r2SCAN+D3(BJ) run on La2W2O9 (P-1), Ti substituting for La (site 1 of 2), 1 in 4 finished: substitution energy = 4.61 eV